Crystal; Symmetry; Theory; Result
Ir2 Ru1 Sn3 Zr3; I-4m2; r2SCAN; ΔH_f -0.7 eV atom⁻¹
Hg2 Li3 Te4 Tl1; R3m; HSE06; calculated energy band gap 0.8 eV